Computed values

manganese(II) telluride (Fm-3m, No. 225); DFT-LDA (remark: not the ground state); net spin moment: 2.1 μB per atom
VSe2H, 2D sheet, 2L, θ = 180°, Se atop H; HSE06+D3; theoretical smallest direct gap: 2.612 eV; binding energy per unit area between the two layers: 0.309 J/m²
MnCu5 (Amm2); r2SCAN+rVV10 (remark: not the ground state); theoretical energy band gap: 0.0 eV
YScTi4Co2 (P-1, No. 2), (2,2) superlattice; DFT (PBEsol); mean density of states in a window of roughly ±0.4 eV centred on E_F: 1.240 states/eV per atom
CaCoSi (P4/nmm); r2SCAN meta-GGA; mean density of states in a window of roughly ±0.4 eV centred on E_F: 0.540 states/eV per atom
Mo2Ni3Pt3 (R-3m), 2 + 2 superlattice; rev-vdW-DF2 (remark: doubtful: it includes the strain energy of another functional's geometry); formation energy: 0.0 eV/atom
Ti2GaO (P63/mmc); BEEF-vdW; mean density of states in a window of roughly ±0.4 eV centred on E_F: 0.665 states/eV per atom
BaPbTi2O6 (P4mm, No. 99), (1,1) superlattice; DD-PBE0; theoretical energy band gap: 3.1 eV
Bi2TaVO8 (P2/c, No. 13), (2,2) superlattice; r2SCAN meta-GGA; V/N: 15 Å^3/atom
MnCoNi2 (P4/mmm); DFT-LDA; net spin moment: 0.9 μB per atom
Fe2PtPdSi2 (P4mm); MS0; V/N: 13 Å^3/atom
galena (lead sulphide); r2SCAN meta-GGA; v_L (polycrystal): 3.680 km s⁻¹; transverse sound velocity v_t of the polycrystalline aggregate: 2.080 km s⁻¹; Debye temperature from elastic wave velocities: 230.6 K [lab value: longitudinal speed of sound = 3.75 km/s (298 K), transverse speed of sound = 1910 m/s (NaCl type), Debye temperature = 227 K (200 K, calorimetric)]
SnAsSe3, 2D sheet; HSE06+D3(BJ) (remark: doubtful: it includes the strain energy of another functional's geometry); formation energy: -0.1 eV/atom
Hf2IrPdSi2 (P21/c), 2 + 2 superlattice; DFT (PBEsol); mean density of states in a window of roughly ±0.4 eV centred on E_F: 0.455 states/eV per atom
Ir2In3 (P-3m1, No. 164); optB88-vdW; formation energy: 0.0 eV/atom
RhLiZnGa (P-1, No. 2), (2,2) superlattice; r2SCAN meta-GGA; V/N: 14 Å^3/atom